Computed values

Ge3Si3N8 in R3, no. 146, +1.5% biaxial strain in the (0001) plane, other dimensions held
functional: GW (G₀W₀@r2SCAN)
calculated energy gap: 4.5 eV

CrKSe2 in R-3m, no. 166
functional: DFT-r2SCAN
calculated energy gap: 1.2 eV

Sn3CoSc3Ge2 in P-62m, no. 189
functional: DFT (LDA)
calculated energy gap: 0.0 eV

RhCu7 in Fm-3m, +2% biaxial strain in the (001) plane
functional: WC
calculated energy gap: 0.0 eV

FeCoNi3 in R3m, at 4 GPa
functional: DFT-PBEsol
calculated energy gap: 0.0 eV

PdFe8Pt3 in P2/m
functional: DFT-HSE06
calculated energy gap: 0.0 eV

PdHfSb in P-62m, no. 189, +1% biaxial strain in the (0001) plane
functional: HSEsol
calculated energy gap: 0.0 eV

TlMgO6Br in P312, no. 149
functional: SCAN
calculated energy gap: 0.0 eV